Computed values

ScNbPd14 [P4/mmm, no. 123], platinum on the palladium site (site 2 of 5), 1 out of 28 by HSE06 => substitution energy 0.10 eV
lithium aluminum telluride [I-42d, no. 122], zinc on the aluminum site, 1 out of 10 by PBEsol => substitution energy 1.27 eV
Ta3Ru4Ga [C2/m, no. 12] by PBEsol => DOS within ~0.4 eV of EF 0.659 states/eV per atom
TiMo4S8Se2 [Cm, no. 8], 2D sheet, 2-layer stack by r2SCAN (remark: doubtful) => electron work function 5.78 eV
MoWNi4Si6 [Pm, no. 6] by PET-OMat-S (machine-learned potential) => bulk modulus K 180 GPa
InAl3Sb4 [R3m], (11-20) surface, 8.8 Å film by r2SCAN => E_vac − E_CBM 3.99 eV
CaNi3Sb2 [C2/m, no. 12], (100) slab, thickness t = 14.2 Å by LDA => DOS within ~0.2 eV of EF 0.712 states/eV per atom
CuTa2O6 [Imm2] by HSE06 (remark: doubtful) => calculated maximum gap around the Fermi energy 3.182 eV; vs measured: CuTa2O6 (phase not stated): band gap = 2.4 eV
Ti5TaN6 [C2/m], neutral Ti vacancy (site 2 of 3), 36-atom cell by r2SCAN => average displacement of first-nearest-neighbor atoms away from the defect site 0.054 Å, largest atomic shift in the host crystal 0.124 Å
Ba2CdZnO2S2 [P3m1, no. 156], (11-20) slab, thickness t = 10.2 Å by HISS => calculated Eg (direct) 3.853 eV
PdCr2Te4 [I4_1/amd, no. 141] by PBEsol => DOS within ~0.4 eV of EF 0.532 states/eV per atom, electron spin polarization in an energy window around EF 19.85 %, maximum site-projected spin moment 2.860 μ_B
Rb2VCl4Br2 [I4/mmm, no. 139] by PBEsol => net magnetic moment μ 0.11 Bohr magnetons per atom
Hg2Zn3SeTe4 [R3m, no. 160] by r2SCAN => E_form -0.43 eV atom⁻¹
SC16 gallium(III) arsenide, selenium on the arsenic site, 1 out of 16 by GAM (remark: doubtful: it includes the strain energy of another functional's geometry) => substitution energy -0.10 eV
Pt3In4 [R-3m, no. 166], gallium on the indium site (7-fold site), 1 out of 16 by HSE06 => DOS within ~0.4 eV of EF 0.332 states/eV per atom
Li4Sr3Ge2N6 [C2/m, no. 12], carbon on the nitrogen site (5-fold site), 1 out of 18 by HSE06 => a-axis length 6.152 Å, b-axis length 9.995 Å, c 6.309 Å, average of the 2 shortest interatomic distances from the doping site 2.026 Å, relative change in volume per atom 0.720 %